Simulation summary

SiCH₃/Pt(111) adsorption system by optB88-vdW//rev-vdW-DF2 (remark: the same calculation in rev-vdW-DF2 missed its lab check) → formation energy referenced to gas-phase CH₄, SiH₄ and H₂ -2.24 eV
fluorinated (111) surface of cubic bixbyite Y₂O₃, 3.1 F atoms/nm², reaction Y* + 3 F* + 3 H2(g) → Y vacancy + YH3(g) + 3 HF(g) at a top Y atom (originally bonded to 3 O and 3 F), cell area 1.94 nm² by ωB97M-V//r2SCAN+rVV10 (remark: r2SCAN+rVV10 missed its lab check on which materials etch) → energy change of the overall reaction per etched atom 16.13 eV
In-Ga-Zn oxide (amorphous, 1:4:1 metal atomic ratio), In atom (bonded to 6 O at 2.12 to 2.34 Å), pristine, quenched model 3 by HSE06 on r2SCAN geometries (remark: such values missed their lab check, which had only other elements; a learned potential made the glass) → ¹¹⁵In nuclear quadrupole coupling constant (C_Q) 186 MHz
atomic O coadsorbed with acetylacetonate on Mo(321) (acac preadsorbed at 1.8 per nm²), 1.67 nm² cell, acac: acetylacetonate by RPBE//rev-vdW-DF2 (remark: the same calculation in rev-vdW-DF2 missed its lab check on clean surfaces; the layer has a lower arrangement that the search missed) → E_f (vs. H₂O(g), H₂(g)) -1.54 eV
tantalum(III) nitride (P-6m2), solute Ga atoms, chemical potentials bounded by the elemental phases or spontaneous vacancy formation, competing compounds not considered by PBEsol on r2SCAN geometries (remark: not checked against measurements) → Ta-rich equilibrium activation enthalpy of interstitial diffusion, with its most stable site as the zero of energy 8.87 eV, N-rich equilibrium activation enthalpy of interstitial diffusion, with its most stable site as the zero of energy 11.54 eV
Al4Sb3As (P-43m), interstitial K, an ordered alloy, in the growth that favours it most, with chemical potentials relative to the elements of -0.99 eV for K by r2SCAN+rVV10 with HSE06 band edges + a hydrogenic model with r2SCAN's band mass (remark: a lower state may be missing; not checked against measurements) → E_form at the VBM (q = 0) 2.79 eV
solid Fe(C10H14N)2 (C10H14N has SMILES c1cc[c-](CN2CCCC2)c1), molecular crystal, space group Pbcn, 4 formula units per primitive cell by rev-vdW-DF2 → average length of the Fe–C bonds 2.036 Å, shortest intermolecular nitrogen–hydrogen contact distance 2.42 Å, shortest intermolecular carbon–hydrogen contact distance 2.75 Å, shortest nonbonded H...H distance between molecules 2.26 Å
Si(100)(2×1) with 0.5 ML OH and 0.5 ML H paired on each dimer, with OH confined to one side of the row, surface Si atom (bonded to H and 2 Si, and to C of the adsorbate; 1.4 Å below the adsorbate-free surface's top heavy atom) beside reacted NiCp2 (inserted into a surface Si-Si bond), at a coverage of 0.85/nm² by r2SCAN on r2SCAN+rVV10 geometries (remark: the surface is metastable, as it has a lower form; other products may be lower) → Bader effective charge of silicon in the ground state 1.30 e, Si Bader charge (core-hole state, incl. hole charge) -0.06 e
glassy GeS₂, one CO molecule, one amorphous cell, at the diffusion path's bottleneck, nearest atom 2.52 Å from its center in the gas-free matrix, minimum penetrant–matrix distance C–S 2.91 Å by transition-state theory on r2SCAN+rVV10 (remark: not checked against measurements; a learned potential made the glass; one of the path's saddles is unconfirmed, so the barrier may be too low; uncertain by an order of magnitude or more; a real film may be far more permeable) → base-10 logarithm of the gas permeability of that cell in mol/(m·s·Pa) at 25 °C in the dilute limit -22.3, base-10 logarithm of the gas permeability of that cell in mol/(m·s·Pa) at 200 °C in the dilute limit -19.6, base-10 logarithm of the gas permeability of that cell in mol/(m·s·Pa) at 400 °C in the dilute limit -18.1
4H-carborundum, Ga_Si-Oᵢ complex, 4H polytype, charge 0, spin 1/2, on the quasi-cubic site of Si, about Cs symmetry, nucleus: Si with 4 C at 1.86 to 1.89 Å, 4.46 Å from the atom with the most spin, mean of 2 alike by HSE06 (remark: the isotropic part lacks core polarization) → Fermi-contact hyperfine coupling a for silicon-29 -11.9 MHz, axial component b of the ²⁹Si hyperfine tensor (A∥ = a + 2b) -1.46 MHz
gaseous FeF2(CO)4, name: tetracarbonyldifluoroiron by binary-encounter-Bethe (BEB) theory on G0W0 levels//ωB97X-D3(BJ) (remark: not checked against measurements; a ground state's spin is unsure) → total EI cross section (10 eV) 0.0151 Å², total EI cross section (12 eV) 0.288 Å², total EI cross section (15 eV) 1.28 Å², total EI cross section (20 eV) 3.79 Å², total EI cross section (30 eV) 9.23 Å², total EI cross section (50 eV) 14.9 Å²
3C-SiC crystal (F-43m) with 1.5×10²¹ selenium atoms per cubic centimeter incorporated on 3.12% of its carbon sites, periodically repeated neutral dopants, lattice constants fixed at the undoped r2SCAN values, no SOC by HSE06 on r2SCAN geometries (remark: this method missed its lab check) → optical effective mass of the undoped host in the rigid-band approximation at the same electron concentration 0.402 m0, unscreened plasma energy of the undoped host in the rigid-band approximation at the same electron concentration 3.22 eV
MnCl₂(10-14), reaction MnI* + Cl* → Mn vacancy + MnClI(g) at a top Mn atom (originally bonded to 5 Cl), cell area 1.58 nm² by rev-vdW-DF2//r2SCAN+rVV10 (remark: not checked against measurements) → E_des(etch product) 2.31 eV
solid Hf(C7H13N2)2(NEt2)2 (C7H13N2 has SMILES CN=C(C)C=C(C)[N-]C), molecular crystal, space group P21/c, Z = 4 in the primitive cell, hypothetical structure based on the Zr analogue by PBE0-D4//rev-vdW-DF2 (remark: the same calculation in rev-vdW-DF2 missed its lab check on differences between like compounds) → electronic energy change on sublimation (no vibrational terms) 119.3 kJ mol⁻¹, Δ_subH at 298 K (approximated by static Δ_subE − 2RT) 114.4 kJ mol⁻¹, D4 vdW part of the vibrationless sublimation energy 140.6 kJ mol⁻¹
InAs(001)-β2(2×4), clean, reaction Si2H6(g) → SiH3* + SiH3* (dissociative adsorption; SiH3 goes to the In atom and SiH3 to the As atom) at a threefold atom at the trench's edge and the dimer atom that it bears (bare In and bare As), surface supercell of 2.96 nm² by r2SCAN+rVV10 (remark: this method missed its lab check on barriers; the path's product lies well above the lowest) → E_a,rev 0.85 eV
MgZnSe2 (P-4m2), Rh on Zn's site, an ordered alloy by r2SCAN+rVV10 → shortest Rh–Se bond length, q = -1 2.51 Å, rhodium displacement from the lattice site in the -1 charge state 0.37 Å
a single Ag adatom on Cu(100) under 1.5% of biaxial compression by RPBE (remark: not checked against measurements) → activation energy for adatom hopping along the easiest direction 0.317 eV
amorphous In-Ga-Zn oxide (In:Ga:Zn = 1:2:1), O atom (neighbours Ga at 1.85 Å (which has 4 O), Zn at 1.92 Å (4 O), In at 2.06 Å (4 O); 3.03 Å from the defect) at an O vacancy (charge 0; the missing O was bonded to 1 In, 1 Ga and 1 Zn; nearest metals Ga at 1.7 Å, Zn at 1.7 Å, In at 2.9 Å, Ga at 3.1 Å and Ga at 3.2 Å) by LAK with a full core hole on r2SCAN geometries (remark: such values missed their lab check; a learned potential made the glass; includes a lasting rearrangement of the glass) → O K-edge XAS onset shift vs. the same atom in the defect-free structure -0.21 eV, ΔE_centroid (O K-edge XAS, relative to the same atom without the defect) 0.00 eV
amorphous oxide of In and Ga in the atomic ratio 1:2, In atom (bonded to 5 O; 3.80 Å from the defect) at an O vacancy (charge +2; the missing O was bonded to 1 In and 2 Ga; nearest metals Ga at 2.4 Å, In at 2.5 Å, Ga at 2.5 Å, In at 3.1 Å and Ga at 3.6 Å) by HSE06 on r2SCAN geometries (remark: such values missed their lab check, which had only other elements; a learned potential made the glass; includes a lasting rearrangement of the glass) → ¹¹⁵In nuclear quadrupole coupling constant (C_Q) -127 MHz
monolayer of WS2, one impact of a neutral 25 eV H atom, incident along the normal, aimed at a point 0.1 Å from the highest W atom, on a line that passes 1.77 Å from S at the top and 1.80 Å from S at the top, slab at 0 K, at the moment of the greatest force on the projectile by r2SCAN (remark: not checked against measurements; one trajectory, not a mean) → potential energy relative to the slab at rest and the projectile at infinity 24.43 eV
reaction Ru(PhEt)(chd)* + O* → Ru(chd)* + cyclo[C(CH2CH3)(O)CHCHCHCHCH]* on Ru(0001) precovered with 5.0 O per nm², 1.59 nm² cell, PhEt: ethylbenzene, chd: 1,3-cyclohexadiene by harmonic transition-state theory on rev-vdW-DF2 (remark: this method missed its lab check on clean surfaces' barriers; only an estimate, as no saddle converged; may be too fast, as any rise to the separated fragments isn't counted) → log10 of the forward rate constant in site⁻¹ s⁻¹ at 200 °C and unit coverages -11.3, log10 of the forward rate constant in site⁻¹ s⁻¹ at 300 °C and unit coverages -6.9, log10 of the forward rate constant in site⁻¹ s⁻¹ at 400 °C and unit coverages -3.8
the gas-phase dissociation Al(CH2Ph)Cl2 → Al(CH2Ph)Cl + Cl by CCSD(T)//ωB97X-D3(BJ) (remark: not checked against measurements) → bond dissociation energy D_0 5.08 eV
In-N bond-breaking step in wet etching of InN (modeled by the In(OH)F(H₂O)-NHIn(OH)₂(H₂O) cluster) by liquid water, 3 extra explicit H2O, pure water, hydrolysis reaction by ωB97M-V/C-PCM//B3LYP-D4 (remark: this method missed its lab check; the change with temperature is unreliable; the metal has fewer neighbors than in many solids, so may react far more easily than its film; the metal may hold too few waters; ωB97M-V's barriers on metals are below measured ones; forms with a further bridge, which can be much lower, were left out) → log10(k_Eyring/s⁻¹) per bond at 80 °C in pure water 2.9
OH on clean Au(111), molecular adsorbate, areal density 0.86 nm⁻² by r2SCAN+rVV10 (remark: the real surface's reconstruction is left out) → shortest interfacial O-Au bond, adsorbate O to substrate Au 2.28 Å, largest O-H bond length change upon adsorption -0.008 Å
Hf(NMe2)4 adsorbed on Ge(100)-(2×1), with one SH and one H on each dimer, and every SH on the same side of the row, coverage 0.78 per nm², reacted: HfC8H25N4 (with H from the surface, on S) by HSE06-D3//r2SCAN+rVV10 (remark: not checked against measurements; other products may be lower) → energy change on reactive adsorption of the gas-phase molecule (negative if exothermic) -1.60 eV
oxygen atom transfer TS, RhH(PF₃)₃ + N₂O → RhH(O)(PF₃)₃ + N₂, in the gas phase, step 1 of 2 on the triplet surface by ωB97X-D3(BJ) → magnitude of ν_imag 36 cm^-1, rhodium–nitrogen interatomic distance for the additional bond joining the reactants 2.75 Å, bond order (Mayer) of the additional Rh···N bonding interaction between the reactants 0.19, Hirshfeld fragment charge (first reactant) 0.40 e, sum of atomic spin populations over the first reactant 1.00
amorphous In-Ga-Zn oxide (In:Ga:Zn = 1:1:2), Ga atom (bonded to 4 O; 3.24 Å from the defect) at an O vacancy holding two H (charge 0; as two H on metals; the missing O was bonded to 1 Ga and 2 Zn; nearest metals Ga at 1.9 Å, Zn at 1.9 Å, Zn at 2.1 Å, Zn at 3.1 Å and Ga at 3.3 Å) by r2SCAN (remark: not checked against measurements; a learned potential made the glass; with the core hole its sign may differ) → ΔE_B(Ga 1s, initial state) with respect to the pristine-film Ga average 0.04 eV, initial-state Ga 1s core-level shift (CLS) from the same atom's binding energy in the pristine structure 0.04 eV
In-Ga-Zn oxide (amorphous, 1:1:4 metal atomic ratio), Zn atom (bonded to 4 O at 1.93 to 1.98 Å), pristine, quenched model 6 by HSE06 on r2SCAN geometries (remark: such values missed their lab check; a learned potential made the glass) → C_Q(⁶⁷Zn) 11.7 MHz
Mg3CdTe4 (P-43m), As on Te's site, an ordered alloy by DD-RSH-CAM (remark: spin-orbit coupling matters here, and is left out; a charge may not be stable; this method missed its lab check) → (3+/+) level relative to the valence band maximum 0.24 eV, (3+/+) level's depth below the conduction band minimum 3.12 eV, (+/0) level relative to the valence band maximum 0.89 eV, (+/0) level's depth below the conduction band minimum 2.46 eV, (0/-) level relative to the valence band maximum 0.91 eV, (0/-) level's depth below the conduction band minimum 2.44 eV
zirconium(III) nitride (Fm-3m), vacancy-mediated Ir diffusion, occupying the N lattice site, associated with a missing N atom by RPBE on r2SCAN geometries (remark: the same calculation in r2SCAN missed its lab check) → activation energy of diffusion at a fixed vacancy concentration 3.07 eV
the aqueous cleavage of the Al-N bond of Al(OH)2(H2O)-NH2 (a cluster model of AlN) by OH⁻, 3 further explicit waters, etchant at 1 mol/L, hydrolysis by DLPNO-CCSD(T)/CBS//B3LYP-D4 plus ωB97M-V/SMD solvation (remark: this method missed its lab check; the change with temperature is unreliable; the metal has fewer neighbors than in many solids, so may react far more easily than its film; the metal may hold too few waters; ωB97M-V's barriers on metals are below measured ones) → log10(k_Eyring/s⁻¹) per bond at 80 °C with 1 mol/L etchant 12.8
CH₃NH₂* → CH₃* + NH₂* on Al-terminated NiAl(100) by r2SCAN+rVV10//rev-vdW-DF2 (remark: not checked against measurements) → reaction energy E_rxn, non-interacting separate adsorbates -1.71 eV